First-principles data

Calculations on the (10-11) surface of Y2Pd4Sn (space group R-3m) (11.6 Å film) with WC yield a WF of 3.10 eV.